| crystal | system | theory | remark | computed bandgap (at the transition state) [eV] |
|---|---|---|---|---|
| Pca2₁ Hf₀.₅Zr₀.₅O₂ with 6.25% Gd on cation sites, compensated by vacancies on 1.56% of O sites | (001) layer under equibiaxial strain of -1%, one Hf₁₅Zr₁₅Gd₂O₆₃ special quasi-random cell, domain-wall-free switching through Pbcm with oxygen displaced across the cation layers | HSE06 on r2SCAN+rVV10 geometries | 4f levels left out | 4.9 |